Calculated properties

amorphous SiO2 (OSiMe3: 2.1 nm⁻², OH: 2.1 nm⁻²), surface O atom (bonded to H and Si, and to Hf of the adsorbate; donating an H bond to O; 2.7 Å below the adsorbate-free surface's top heavy atom; one of 2 alike) beside intact adsorbed HfBr4, adsorbate coverage of 0.69 per nm² by HSE06 ΔSCF on r2SCAN+rVV10 geometries (remark: its lab check passed, but had no case like this; one small patch, and a learned potential made the glass; the surface is metastable, as it has a lower form) -> EB(O 1s) (adsorbate-free surface E_vac = 0, calibrated to one experimental line) 538.12 eV, ΔEB(O 1s) relative to the substrate line 0.58 eV
ZrO2(-111) (monoclinic, clean surface), surface O atom (bonded to 2 Zr, and to Hf of the adsorbate; 0.1 Å above the adsorbate-free surface's top heavy atom) beside intact adsorbed HfI4, adsorbate coverage of 0.75 per nm² by r2SCAN ΔSCF on r2SCAN+rVV10 geometries (remark: its lab check passed, but had no case like this) -> EB(O 1s) (adsorbate-free surface E_vac = 0, calibrated to one experimental line) 535.27 eV, ΔEB(O 1s) relative to the substrate line 0.12 eV, O 1s initial-state shift vs. the substrate line 0.14 eV, final-state contribution to the O 1s core-level shift relative to the substrate peak -0.02 eV
bare TiN(100), O atom (in OS; bonded to S, and to Ti of the surface) of reacted SOCl2 (split into OS (on Ti) and 2 × Cl (on Ti)), coverage 0.86 per nm² by PBEsol ΔSCF on r2SCAN+rVV10 geometries (remark: its lab check passed, but had no case like this; other products may be lower) -> binding energy of the O 1s photoemission line (zero at the Fermi level, calibrated using one measured line) 530.67 eV
H–Si(100)(2×1) with one Si–H bond per dimer atom, O atom (in C5HCuF6O2; bonded to C and Cu; one of 2 alike) of the adsorbed product of the step Si-H* + Cu(hfac)2 → Si-Cu(hfac)* + Hhfac, adsorbate coverage of 0.85 per nm² by HSE06 ΔSCF on r2SCAN+rVV10 geometries (remark: its lab check passed, but had no case like this; the product may have lower forms; less sure, as electrons probably drifted into a level that the hole pulls down) -> EB(O 1s) (adsorbate-free surface E_vac = 0, calibrated to one experimental line) 536.17 eV
HfO2(-111) (monoclinic, clean surface), surface O atom (bonded to H and 2 Hf; 0.1 Å above the adsorbate-free surface's top heavy atom) beside reacted tBuOH (split into C4H9O (on Hf) and H (on O)), adsorbate coverage of 0.76 per nm² by PBEsol ΔSCF on r2SCAN+rVV10 geometries (remark: its lab check passed, but had no case like this; other products may be lower) -> EB(O 1s) (adsorbate-free surface E_vac = 0, calibrated to one experimental line) 537.06 eV, ΔEB(O 1s) relative to the substrate line 1.41 eV
am-Ta2O5 with a surface OH concentration of 4.7 per nm², surface O atom (bonded to Ta, and to Ta of the adsorbate; 0.4 Å below the adsorbate-free surface's top heavy atom) beside the adsorbed product of the step O-Ta(NtBu)(NEt2)2* + H2O → O-Ta(NtBu)(NEt2)(OH)* + HNEt2 (earlier: Ta(NtBu)(NEt2)3 binds at O-H and loses NEt2 as HNEt2), adsorbate coverage of 0.79 per nm² by PBEsol ΔSCF on r2SCAN+rVV10 geometries (remark: its lab check passed, but had no case like this; one small patch, and a learned potential made the glass; the surface is metastable, as it has a lower form; the product may have lower forms) -> EB(O 1s) (adsorbate-free surface E_vac = 0, calibrated to one experimental line) 536.04 eV, ΔEB(O 1s) relative to the substrate line 0.70 eV
am-InGaZnO4 with a surface OH concentration of 6.9 per nm², surface O atom (bonded to Ga and In, and to Ga of the adsorbate; 0.4 Å below the adsorbate-free surface's top heavy atom; one of 2 alike) beside the adsorbed product of the step O-H* + O-GaEt2* → (O)2GaEt* + C2H6 (earlier: GaEt3 binds at O-H and loses Et as C2H6), adsorbate coverage of 0.86 per nm² by HSE06 ΔSCF on r2SCAN+rVV10 geometries (remark: its lab check passed, but had no case like this; one small patch, and a learned potential made the glass; the surface is metastable, as it has a lower form; the product may have lower forms) -> EB(O 1s) (adsorbate-free surface E_vac = 0, calibrated to one experimental line) 535.24 eV, ΔEB(O 1s) relative to the substrate line 0.71 eV
clean (001)-oriented C54 TiSi2 surface, O atom (bonded to Si and Ti of the surface) of reacted Co(CO)3(NO) (split into C3CoO3 (on Si and Ti), N (on Si and Ti) and O (on Si and Ti)), adsorbate coverage of 0.64 per nm² by PBEsol ΔSCF on r2SCAN+rVV10 geometries (remark: its lab check passed, but had no case like this; the thin slab distorts; the surface is metastable, as it has a lower form; other products may be lower) -> binding energy of the O 1s photoemission line (zero at the Fermi level, calibrated using one measured line) 530.23 eV
hydroxylated wurtzite ZnO(0001) (5.6 bridging OH/nm²), surface O atom (bonded to H and Zn, and to In of the adsorbate; donating an H bond to O; 0.6 Å above the adsorbate-free surface's top heavy atom) beside the adsorbed product of the step O-H* + In(NMe2)3 → O-In(NMe2)2* + HNMe2, adsorbate coverage of 0.92 per nm² by r2SCAN ΔSCF on r2SCAN+rVV10 geometries (remark: its lab check passed, but had no case like this; the slab has an unscreened polarization field; the slab's own field lowers the top's lines by roughly 0.2 eV against the substrate's; the product may have lower forms) -> EB(O 1s) (adsorbate-free surface E_vac = 0, calibrated to one experimental line) 534.11 eV, ΔEB(O 1s) relative to the substrate line 0.83 eV, O 1s initial-state shift vs. the substrate line -0.10 eV
hydroxylated h-La2O3(0001) with 10.0 OH nm⁻², surface O atom (bonded to H and 2 La; donating an H bond to O; 0.1 Å above the adsorbate-free surface's top heavy atom) beside the adsorbed product of the step O-Zr(NEtMe)3* + H2O → O-Zr(NEtMe)2(OH)* + HNEtMe (earlier: Zr(NEtMe)4 binds at O-H and loses NEtMe as HNEtMe), adsorbate coverage of 0.83 per nm² by PBEsol ΔSCF on r2SCAN+rVV10 geometries (remark: its lab check passed, but had no case like this; one of several forms of this termination; the surface is metastable, as it has a lower form; the product may have lower forms; a little less sure, as it converged slowly) -> EB(O 1s) (adsorbate-free surface E_vac = 0, calibrated to one experimental line) 533.54 eV
Ir(111), with a quarter layer of O in fcc hollows (2×2), surface O atom (bonded to Ir, and to C of the adsorbate; 0.9 Å above the adsorbate-free surface's top heavy atom) beside intact adsorbed CF3, coverage 0.98 per nm² by PBEsol ΔSCF on r2SCAN+rVV10 geometries (remark: its lab check passed, but had no case like this; a bond of the surface opens) -> binding energy of the O 1s photoemission line (zero at the Fermi level, calibrated using one measured line) 531.13 eV
TiO2(001) (anatase, hydroxylated, terminal OH at 4.7 nm⁻²), surface O atom (bonded to 2 Ti, and to Zr of the adsorbate; 1.3 Å below the adsorbate-free surface's top heavy atom; one of 2 alike) beside the adsorbed product of the step O-H* + Zr(NMe2)4 → O-Zr(NMe2)3* + HNMe2, adsorbate coverage of 0.78 per nm² by r2SCAN ΔSCF on r2SCAN+rVV10 geometries (remark: its lab check passed, but had no case like this; the real surface's full reconstruction is left out; the product may have lower forms) -> EB(O 1s) (adsorbate-free surface E_vac = 0, calibrated to one experimental line) 535.46 eV, ΔEB(O 1s) relative to the substrate line -0.20 eV, O 1s initial-state shift vs. the substrate line -0.30 eV, final-state contribution to the O 1s core-level shift relative to the substrate peak 0.10 eV
bare InP(110), O atom (bonded to P of the surface) of reacted N2O (split into N2 (with no bond to the surface) and O (on P)), coverage 0.68 per nm² by HSE06 ΔSCF on r2SCAN+rVV10 geometries (remark: its lab check passed, but had no case like this; other products may be lower) -> EB(O 1s) (adsorbate-free surface E_vac = 0, calibrated to one experimental line) 533.87 eV
bare diamond(100), with symmetric dimers (2×1), O atom (bonded to H and C) of intact adsorbed acetic acid, coverage 0.99 per nm² by HSE06 ΔSCF on r2SCAN+rVV10 geometries (remark: a lower magnetic state wasn't used; at best metastable, as a reacted form is lower) -> EB(O 1s) (adsorbate-free surface E_vac = 0, calibrated to one experimental line) 537.65 eV
W(110), with half a layer of O in threefold hollows (2×1), surface O atom (bonded to 2 W, and to Hf of the adsorbate; 0.5 Å above the adsorbate-free surface's top heavy atom) beside the adsorbed product of the step HfCl4 → HfCl3* + Cl*, coverage 0.88 per nm² by r2SCAN ΔSCF on r2SCAN+rVV10 geometries (remark: its lab check passed, but had no case like this; the product may have lower forms) -> binding energy of the O 1s photoemission line (zero at the Fermi level, calibrated using one measured line) 530.71 eV
Mo(110) surface with a 1/2 ML (2×1) oxygen overlayer in threefold sites, O atom (in C4H9O; bonded to C, and to 2 Mo of the surface) of reacted Hf(OtBu)4 (split into C12H27HfO3 (on O) and C4H9O (on Mo)), adsorbate coverage of 0.55 per nm² by RPBE ΔSCF on r2SCAN+rVV10 geometries (remark: its lab check passed, but had no case like this; other products may be lower) -> binding energy of the O 1s photoemission line (zero at the Fermi level, calibrated using one measured line) 530.80 eV
adsorbate-free Rh(111), O atom (bonded to 3 Rh of the surface) of the adsorbed product of the step OMe* → O* + CH3* (earlier: OMe is adsorbed alone), adsorbate coverage of 1.01 per nm² by RPBE ΔSCF on r2SCAN+rVV10 geometries (remark: the product may have lower forms) -> binding energy of the O 1s photoemission line (zero at the Fermi level, calibrated using one measured line) 529.89 eV
a-HfO2 between two TiN(111) contacts (5.2 extra O/nm²), O atom (bonded to 2 Hf at 2.06 to 2.33 Å and 3 Ti at 2.22 to 2.36 Å; 1.4 Å outside the electrode's outer plane) in a stack by PBEsol ΔSCF on r2SCAN geometries (remark: atoms' shifts narrowly missed their lab check; one small model of the interface; the stack has a lower, rebuilt form; the oxide's binding energies are probably too high) -> O 1s CEBE (zero at EF, scale calibrated to one measured line) 531.97 eV
Al2O3(1-102) (α phase, hydroxylated, terminal OH: 4.1 nm⁻², bridging OH: 4.1 nm⁻²), surface O atom (bonded to H and 3 Al; donating an H bond to O; 1.4 Å below the adsorbate-free surface's top heavy atom) beside reacted acetylacetone (enol) (split into C5H7O2 (on Al) and H (on O)), adsorbate coverage of 0.82 per nm² by r2SCAN ΔSCF on r2SCAN+rVV10 geometries (remark: other products may be lower) -> EB(O 1s) (adsorbate-free surface E_vac = 0, calibrated to one experimental line) 537.15 eV, ΔEB(O 1s) relative to the substrate line 1.33 eV, O 1s initial-state shift vs. the substrate line 0.90 eV, final-state contribution to the O 1s core-level shift relative to the substrate peak 0.43 eV
fluorinated bixbyite Y2O3(111) at a bridging F coverage of 3.1 nm⁻², surface O atom (bonded to H and 3 Y; 0.5 Å below the adsorbate-free surface's top heavy atom) beside reacted HCOOH (split into CHO2 (on Y) and H (on O)), adsorbate coverage of 0.52 per nm² by r2SCAN ΔSCF on r2SCAN+rVV10 geometries (remark: its lab check passed, but had no case like this; other products may be lower) -> EB(O 1s) (adsorbate-free surface E_vac = 0, calibrated to one experimental line) 536.68 eV, ΔEB(O 1s) relative to the substrate line 2.71 eV, O 1s initial-state shift vs. the substrate line 1.44 eV, final-state contribution to the O 1s core-level shift relative to the substrate peak 1.27 eV
bare Pt(111), O atom (bonded to O, and to 2 Pt of the surface) of intact adsorbed O2, coverage 0.94 per nm² by PBEsol ΔSCF on r2SCAN+rVV10 geometries -> binding energy of the O 1s photoemission line (zero at the Fermi level, calibrated using one measured line) 531.65 eV
Si0.5Ge0.5(100) passivated with OH on the Si end and H on the Ge end of every dimer, switching sides from one dimer to the next in the row, surface O atom (bonded to H and Si, and to Hf of the adsorbate; donating an H bond to O; 0.2 Å above the adsorbate-free surface's top heavy atom) beside intact adsorbed Hf(NMe2)4, adsorbate coverage of 0.82 per nm² by HSE06 ΔSCF on r2SCAN+rVV10 geometries (remark: its lab check passed, but had no case like this; one random arrangement of the alloy; at best metastable, as a reacted form is lower) -> EB(O 1s) (adsorbate-free surface E_vac = 0, calibrated to one experimental line) 536.33 eV
TiN(111)/orthorhombic Hf0.5Zr0.5O2/TiN(111) stack with 5.6 additional O atoms per nm², added O atom (bonded to 2 Ti at 2.01 to 2.20 Å and 2 Zr at 2.18 to 2.28 Å; 1.5 Å into the orthorhombic Hf0.5Zr0.5O2 from the electrode's outer plane that the polarization points away from) at interstitial O (1.5 Å into the orthorhombic Hf0.5Zr0.5O2 from the electrode's outer plane that the polarization points away from) in a stack by LAK ΔSCF on r2SCAN geometries (remark: atoms' shifts narrowly missed their lab check; one small model of the interface; the oxide has a head-to-head domain wall; includes a wider rearrangement of the stack; atoms move off their sites; the oxide's binding energies are probably too high) -> O 1s CEBE (zero at EF, scale calibrated to one measured line) 530.47 eV
clean bixbyite In2O3(111) surface, surface O atom (bonded to 3 In, and to Zr of the adsorbate; 0.2 Å below the adsorbate-free surface's top heavy atom; one of 3 alike) beside reacted ZrCl4 (split into Cl3Zr (on In and O) and Cl (on In)), adsorbate coverage of 0.56 per nm² by r2SCAN ΔSCF on r2SCAN+rVV10 geometries (remark: its lab check passed, but had no case like this; other products may be lower) -> EB(O 1s) (adsorbate-free surface E_vac = 0, calibrated to one experimental line) 535.33 eV, ΔEB(O 1s) relative to the substrate line 0.39 eV, O 1s initial-state shift vs. the substrate line 0.31 eV, final-state contribution to the O 1s core-level shift relative to the substrate peak 0.08 eV